Computed values

compound	space group	system	method	remark	result
α-As2Te3	C2/m	Al on As's site, on the 4i site with 6 Te neighbours at a mean 2.88 Å, in the growth that favours it most, with chemical potentials relative to the elements of -1.31 eV for Al and 0 eV for As	r²SCAN+rVV10 with HSE06 band edges	not checked against measurements	formation energy in the 0 charge state with the Fermi level at the valence band maximum 0.10 eV; E_form (EF at midgap) 0.10 eV
ordered In0.125Al0.875N	Cm	Y at the In position (Y_In), ordered alloy, Y and In chemical potentials of -3.73 and 0 eV, respectively, referenced to the pure elements	r²SCAN with HSE06 band edges	not checked against measurements	formation energy in the 0 charge state with the Fermi level at the valence band maximum 1.71 eV; E_form (EF at midgap) 1.71 eV
As2 Se3	C2/m	N in an interstitial position (N_i), dopant-favourable growth limit, μ_N − μ_N(elemental) = -1.03 eV	r²SCAN+rVV10 with HSE06 band edges	a lower state may be missing; not checked against measurements	formation energy in the +3 charge state with the Fermi level at the valence band maximum 3.01 eV; formation energy in the +2 charge state with the Fermi level at the valence band maximum 3.36 eV; formation energy in the 0 charge state with the Fermi level at the valence band maximum 3.27 eV; formation energy in the -1 charge state with the Fermi level at the valence band maximum 3.38 eV; formation energy in the -3 charge state with the Fermi level at the valence band maximum 5.55 eV; E_form (EF at midgap) 2.85 eV
B-Ta2O5	C2/c	Y at the Ta position (Y_Ta), optimal growth conditions for doping, Y at -9.06 eV and Ta at -8.07 eV on a chemical-potential scale where the pure elements are 0	r²SCAN with HSE06 band edges + a polaron self-interaction correction	not checked against measurements	formation energy in the -1 charge state with the Fermi level at the valence band maximum 5.70 eV